We ran r2SCAN on Ti4CuSnC2 (P-6m2) and found that its Re(ε) at 633 nm is 4.7 and its imaginary part of the relative permittivity at 633 nm is 20.
When monoclinic InTeI (P21/c) is calculated with r²SCAN+rVV10, the CBM effective mass is 0.62 m_e.
We ran r2SCAN on PaCo5P2 (Immm) and found that its Re(ε) at 633 nm is 3.2 and its imaginary part of the relative permittivity at 633 nm is 32.
When ZrPN3 (C2/c) is calculated with r2SCAN, the me* (DOS) is 1.7 m_e, the CB effective density of states at 300 K is 5.5e+19 per cm³, the ΔE to next CB is 0.22 eV, the effective mass (holes) is 1.4 m_e, the hole density-of-states effective mass is 1.7 m_e and the effective density of states in the valence band at 300 K is 5.6e+19 per cm³.
We ran r²SCAN+rVV10 on hexagonal BaSnSeS (P63mc) and found that its CBM effective mass is 1.60 m_e.
When orthorhombic Sc4AuCBi (Cmcm) is calculated with r2SCAN, the average QTAIM atomic volume of Sc is 11.8 Å3, the average QTAIM atomic volume of Au is 39.0 Å3, the average QTAIM atomic volume of C is 16.6 Å3 and the average QTAIM atomic volume of Bi is 40.8 Å3.
When LiScGeS3 (P21/m) is calculated with r²SCAN with spin–orbit coupling, the SOC-induced valence-band spin splitting is 0.00 meV, the coefficient α of the SOC-induced valence-band spin splitting is 0.00 eV Å, the spin splitting ΔCB is 0.00 meV and the SOC-induced spin-splitting parameter α (conduction band) is 0.00 eV Å.
When orthorhombic GdCo2CmO6 (Pmc21) is calculated with r²SCAN+U, the E_form is -2.47 eV atom⁻¹.
When RbY(TeO3)2 (Pnma) is calculated with r2SCAN, the electron effective mass along b is 1.1 m_e, the electron m* (∥ a) is 1.8 m_e and the electron effective mass along the c axis is 3.6 m_e.
We ran r²SCAN+U on NaV2O5 (Pmn21) and found that its stiffness matrix element C11 is 184 GPa, its stiffness matrix element C12 is 31.9 GPa, its stiffness matrix element C13 is 91.7 GPa, its stiffness matrix element C22 is 38.8 GPa, its stiffness matrix element C23 is 20.8 GPa and its stiffness matrix element C33 is 181 GPa.
We ran r²SCAN shifted to the HSE06 gap on hexagonal Cu6GeMoS8 (P63mc) and found that its ordinary refractive index at 589 nm is 3.39 and its refractive index along the c axis at 589 nm is 3.35.
When monoclinic MnH2P3O10·2H2O (P2/c) is calculated with r²SCAN+U+rVV10, the O 2p orbital occupancy per atom is 5.0 and the band center ε_2p − E_VBM of occupied O states is -3.98 eV.
When trigonal AcMgAgP2 (P3m1) is calculated with r2SCAN, the hole effective mass mh* in the (001) plane is 0.40 m_e and the effective mass of holes in the c direction is 0.84 m_e.
When rhombohedral Cs4Pm3BiS8 (R-3m) is calculated with r²SCAN+rVV10, the me* in the ab plane is 0.55 m_e and the electron effective mass along the c axis is 0.64 m_e.
When tetragonal ordered Zr0.5Ti0.5Mn (P4/mmm) is calculated with r2SCAN, the stiffness matrix element C11 is 107 GPa, the stiffness matrix element C12 is 56.1 GPa, the stiffness matrix element C13 is 66.9 GPa, the stiffness matrix element C33 is 106 GPa, the stiffness matrix element C44 is 42.4 GPa and the stiffness matrix element C66 is 52.2 GPa.
We ran r2SCAN on hexagonal Sc2ZnAl3 (P63/mmc) and found that its Sc 3d orbital occupancy per atom is 2.0, its centre of gravity of the occupied Sc 3d states with respect to the Fermi energy is -1.44 eV, its Zn 3d orbital occupancy per atom is 9.9, its centre of gravity of the occupied Zn 3d states with respect to the Fermi energy is -7.70 eV, its Al 3p orbital occupancy per atom is 2.6 and its centre of gravity of the occupied Al 3p states with respect to the Fermi energy is -3.36 eV.